wurtzite GaN, sulfur–vacancy defect pair (S_{N}–V_{Ga}), charge -1, spin 1/2, about C1 symmetry, nucleus: Ga with 4 N at 1.93 to 1.95 Å, 1.93 Å from the atom with the most spin | HSE06 | quadrupole coupling eQVzz/h of ⁶⁹Ga: 11.7 MHz | field-gradient asymmetry η: 0.36 | net spin on the atom (in its Voronoi cell): -0.005 electrons | net s spin on the atom (in its PAW sphere): -0.006 electrons | net p spin on the atom (in its PAW sphere): -0.011 electrons | net d spin on the atom (in its PAW sphere): 0.009 electrons